Q: What does r2SCAN give for MgZrAu4 (space group C2/m)?
A: The B0 is 129 GPa.

Task: estimate the HSE06 result for ZrGe2O6 (space group P4_2/mnm, No. 136).
Answer: calculated energy gap 4.5 eV

Task: estimate the r²SCAN+rVV10 result for Mg3CdSe4 (space group Pm-3m, No. 221).
Answer: donor level depth EC − ED (hydrogenic model) 5.7 meV, donor Bohr radius 61.5 Å and ε_static (point-charge screening) 20.7

Task: estimate the r²SCAN with independent particles and HSE06's gap, where absorption reaches 1 per μm result for Bi12FeTa3O28 (space group P1, No. 1) (gap: HSE06, wavelength: 589, thickness: 500).
Answer: absorption onset (α = 1 μm⁻¹) 1.27 eV

Task: estimate the HSE06 result for Sr3TaO6 (space group P21/c).
Answer: calculated energy gap 0.3 eV

Task: estimate the r²SCAN+U result for CuCd2(PO4)2 (space group P21/c).
Answer: G 41 GPa and modulus of elasticity in tension 110 GPa

Task: estimate the r2SCAN result for Ca2Zn15Al2 (space group R-3m).
Answer: average volume per atom 16 A^3/atom

Q: What does r2SCAN give for a dilute Mo impurity in ditungsten carbide (W2C) (space group P-31m, No. 162)?
A: The dissolution energy of molybdenum is -0.23 eV, the solution enthalpy ΔH_sol of Mo at the solid solubility limit is -0.21 eV and the volume change per Mo solute atom is 0.1 Å3.

Q: What does r2SCAN give for Ca2NbO4Br (space group Pbcm, No. 57)?
A: The average volume per atom is 17 A^3/atom.

Task: estimate the r2SCAN result for Ta11PtSi24 (space group C2).
Answer: E_f -0.4 eV atom⁻¹

Task: estimate the the study of a defect (r²SCAN+rVV10, against HSE06's band edges) result for the Ti_Ag defect in Ag2HgGeTe3S (space group Cm, No. 8).
Answer: defect formation energy at mid-gap under the most favorable growth conditions 2.44 eV

Q: What does r²SCAN+rVV10 give for the (11-20) surface of LaCuO3 (space group R-3c)?
A: The E_surf is 1.5 J m-2.